| Crystal | Symmetry | Case | Functional | Remark | Electron affinity [eV] | lab value |
|---|---|---|---|---|---|---|
| (112̄0) Ag₂As₂CaSr surface | P3̄m1, #164 | film thickness 4.5 Å | HISS | - | 3.0 | - |
| Ta2TiO6 | P42/mnm | (001) surface, 4.4 Å film | r²SCAN | - | 3.2 | - |
| (010) Ag₂F₄Pd surface | P2₁/c, #14 | film thickness 13.1 Å | GGA-PBEsol | - | 4.8 | - |
| Ge₃N₄ (germanium nitride) | - | (0001) surface slab, around 8 angstroms thick, outermost nitrogen swapped out for antimony | LDA | - | 4.6 | - |
| (100) t-hafnium oxide surface | - | film thickness 7.1 Å | PBE0@PBE | - | 1.2 | HfO2 (phase not stated): electron affinity 2.5 eV |
| (001) As₂CdGeRb surface | P1̄, #2 | film thickness 12.2 Å | GGA-PBEsol | - | 3.1 | - |
| (010) Pb₂S₃Sn surface | Pmmn, #59 | film thickness 12.4 Å | HISS | - | 2.8 | - |
| (010) MgO₄Zn₃ surface | Cmcm, #63 | film thickness 7.8 Å | vdW-DF2 | - | 4.9 | - |
| (110) Fr₂Se₃ surface | Cmc2₁, #36 | film thickness 19.5 Å | TASK | - | 1.8 | - |
| (112̄0) AuBa₂P surface | R3m, #160 | film thickness 9.1 Å | GGA-PBEsol | - | 2.1 | - |
| (010) CaO₈Ti₂W surface | C2/m, #12 | film thickness 9.6 Å | HSE | - | 4.7 | - |
| MgCd2STe2 | P3m1 | (11-20) surface, 4.4 Å film | LDA | - | 3.6 | - |
| NaInSe2 | R-3m | (11-20) surface, 6.0 Å film | LAK | - | 3.4 | - |
| MnPt2Se6 | - | P substituting for Se (next to 1 Mn and 2 Pt) in a sheet, 1 in 18 | r²SCAN | doubtful | 5.3 | - |
| (001) BeCl₃Tl surface | C2/m, #12 | film thickness 10.5 Å | r²SCAN+SOC | - | 3.0 | - |
| (112̄0) Cd₃HgS₅Zn surface | R3m, #160 | film thickness 4.1 Å | PBEsol+D3 | - | 3.5 | - |
| LiO (lithium peroxide) | Pnma, #62 | (001) face, film thickness 6.2 Å | HISS | - | 0.9 | - |
| H₂LiN | - | two-dimensional crystal | HSE | - | 1.1 | - |
| Sn2PtS5Se | Cm | sheet, 2 layers | HISS | doubtful | 4.5 | - |
| (010) BrF₃RbSb surface | P1̄, #2 | film thickness 6.8 Å | GGA-PBEsol | - | 2.2 | - |
| CuB2C8N8 | - | sheet | LDA | - | 8.1 | - |
| HfTe | - | (112̄0) surface slab, around 7 angstroms thick, outermost tellurium swapped out for selenium | rMS-RPBEl | - | 3.3 | - |
| (010) BaGaSb₃Sn surface | P2₁/m, #11 | film thickness 4.5 Å | HSE | doubtful: this k-mesh is coarse for a metal | 3.1 | - |
| (100) AsBa₂SbZn surface | P2₁/m, #11 | film thickness 14.9 Å | HSE | - | 2.3 | - |
| HfS₂Te₂Zr | - | neutral zirconium-site vacancy (V_Zr) in a sheet, periodic cell with 36 atoms | HISS | doubtful | 5.7 | - |
| GeI₂ (germanium diiodide) | P6₃mc, #186 | two-dimensional crystal, layer number N = 1 | rVV10 | - | 4.0 | - |
| NpSeO5 | P21/m | sheet, 1 layer | HSE06+D3(BJ) | - | 4.7 | - |
| (001) InLiO₆Si₂ pyroxene surface | - | film thickness 10.1 Å | r²SCAN+D4 | - | 4.0 | - |
| (100) AgCl₃Na₂ surface | I4/mmm, #139 | film thickness 7.8 Å | TASK | - | 1.1 | - |
| H₂S₂SeTh₂ | R3̄m, #166 | two-dimensional crystal, layer number N = 1 | optB86b-vdW | - | 4.6 | - |
| (112̄0) Ba₄SSe₃ surface | R3̄m, #166 | film thickness 9.2 Å | HISS | - | 1.6 | - |
| SrHSBr | P63mc | (11-20) surface, 11.7 Å film | rev-vdW-DF2 | - | 2.4 | - |